{"compound": "BiAgSCl2", "space_group": "Cmcm, #63", "method": "DFT-r2SCAN", "electron mass (along a) [m_e]": 0.20, "electron mass (along c) [m_e]": 0.41, "electron mass (along b) [m_e]": 3.5}
{"compound": "Ni2KP2", "space_group": "C2/m, #12", "method": "DFT-r2SCAN", "absorption of a small sphere in water (400 to 700 nm) [μm²/μm³]": 21, "absorption of a small sphere in water (700 to 1350 nm) [μm²/μm³]": 5.4}
{"compound": "Al3Cu3Ni2", "space_group": "P-62m, #189", "method": "DFT-r2SCAN", "interband ε2 (3 eV)": 14, "interband ε2 (5 eV)": 7.9}
{"compound": "Au5Mn", "space_group": "P-62m, #189", "method": "DFT-r2SCAN", "shear modulus [GPa]": 27.2, "Young's modulus [GPa]": 76.6, "Poisson ratio": 0.41, "density [g/cm³]": 16.7, "hydrostatic bulk modulus [GPa]": 141, "universal anisotropy index": 0.27}
{"compound": "Ba2CaAu2", "space_group": "P4/mbm", "method": "DFT-r2SCAN", "interband ε2 (3 eV)": 1.7, "interband ε2 (5 eV)": 6.3}
{"compound": "AgCs5O2Te", "space_group": "P4/mmm, #123", "method": "r2SCAN+rVV10", "mean electron mass [m_e]": 1.10}
{"compound": "Zn5Pd4Ir", "space_group": "P4/mmm, #123", "method": "DFT-r2SCAN", "theoretical band gap with spin-orbit coupling [eV]": 0.00}
{"compound": "IrRuCaB2", "space_group": "I-4m2, #119", "method": "DFT-r2SCAN", "theoretical band gap with spin-orbit coupling [eV]": 0.00}
{"compound": "Mo2TiTe6", "space_group": "C2/m, #12", "method": "r2SCAN+rVV10", "interband ε2 (0.5 eV)": 20, "interband ε2 (0.75 eV)": 14, "interband ε2 (1 eV)": 11, "interband ε2 (1.25 eV)": 11, "interband ε2 (1.5 eV)": 11, "interband ε2 (2 eV)": 9.9}
{"compound": "CuSr2O2I", "space_group": "R-3m, #166", "method": "DFT-r2SCAN", "mean Bader basin volume (Sr) [Å³]": 19.2, "mean Bader basin volume (Cu) [Å³]": 24.5, "mean Bader basin volume (O) [Å³]": 18.0, "mean Bader basin volume (I) [Å³]": 44.8}
{"compound": "Sr4Cu3Si", "space_group": "Pmm2", "method": "DFT-r2SCAN", "magnetisation [T]": 0.018, "spin polarisation at Fermi level [%]": -10}
{"compound": "NbPtCu4", "space_group": "F-43m", "method": "DFT-r2SCAN", "mean Bader basin volume (Nb) [Å³]": 13.4, "mean Bader basin volume (Pt) [Å³]": 19.4, "mean Bader basin volume (Cu) [Å³]": 11.1}
{"compound": "Pt2AuZn2", "space_group": "P4/mbm", "method": "DFT-r2SCAN", "unscreened plasma energy of free electrons [eV]": 6.74, "least unscreened plasma energy over polarisations [eV]": 6.55, "plasmonic quality −ε1/ε2 at 633 nm": 0.58, "sunlight absorbed by an opaque piece [%]": 31, "daylight through a 10 nm film [%]": 29, "width of hyperbolic range [eV]": 0.00}
{"compound": "Au6La2Sr", "space_group": "P6/mmm, #191", "method": "DFT-r2SCAN", "resistivity times mean free path along worst axis [×10⁻¹⁶ Ω m²]": 20.2}
{"compound": "C4H10O2SSn", "space_group": "Pnma, #62", "method": "DFT-r2SCAN", "r2SCAN gap without the coupling [eV]": 4.43}
{"compound": "ZrMg14Ca", "space_group": "P-6m2, #187", "method": "DFT-r2SCAN", "field gradient Vzz (Ca) [×10²¹ V/m²]": 2.02, "field gradient's asymmetry (Ca)": 0.00, "quadrupole coupling size (Ca) [MHz]": 1.99, "highest NQR line (Ca) [MHz]": 0.426, "field gradient Vzz (Zr) [×10²¹ V/m²]": 3.25, "field gradient's asymmetry (Zr)": 0.00}
{"compound": "Rb2H2Se", "space_group": "C2/c", "method": "r2SCAN+rVV10", "nearest neighbours (H–H) [Å]": 0.75, "nearest neighbours (Rb–H) [Å]": 3.23, "nearest neighbours (Rb–Se) [Å]": 3.43}
{"compound": "Am2Fe2O3Se2", "space_group": "I4/mmm, #139", "method": "DFT-r2SCAN", "volume [Å³/atom]": 16.5}
{"compound": "MoLa2C2", "space_group": "Pnma, #62", "method": "DFT-r2SCAN", "electrons per atom (filled shells, La 5d)": 2.0, "electrons per atom (filled shells, La 4f)": 0.2, "band centre from the Fermi level (filled shells, La 4f) [eV]": -1.72, "electrons per atom (filled shells, Mo 4d)": 5.0, "band centre from the Fermi level (filled shells, Mo 4d) [eV]": -2.45, "electrons per atom (filled shells, C 2p)": 3.2}
{"compound": "Sc3SbTe2", "space_group": "Immm, #71", "method": "r2SCAN+rVV10", "mean Bader charge (Sc) [e]": 1.54, "mean Bader charge (Sb) [e]": -1.76, "mean Bader charge (Te) [e]": -1.43}
{"compound": "C7H9NO2S", "space_group": "P1, #1", "method": "r2SCAN+rVV10", "distance to the next valence band [eV]": 0.05}
{"compound": "AlAg3F8", "space_group": "P1, #1", "method": "DFT-r2SCAN", "log moment slope with log volume": 0.21, "hydrostatic bulk modulus [GPa]": 33.6}
{"compound": "BiAg2GeTe4", "space_group": "I-42m, #121", "method": "r2SCAN+rVV10", "electrons per atom (filled shells, Ge 4s)": 1.5, "band centre from the Fermi level (filled shells, Ge 4s) [eV]": -9.53, "electrons per atom (filled shells, Ge 4p)": 2.4, "electrons per atom (filled shells, Te 5s)": 1.8, "band centre from the Fermi level (filled shells, Te 5s) [eV]": -11.64, "electrons per atom (filled shells, Te 5p)": 4.4}
{"compound": "SbXeF7", "space_group": "P21/c", "method": "r2SCAN+rVV10", "electron mass (along b) [m_e]": 1.9, "electron mass (at 5° from c) [m_e]": 2.7, "electron mass (at 5° from the normal to the bc plane) [m_e]": 4.0}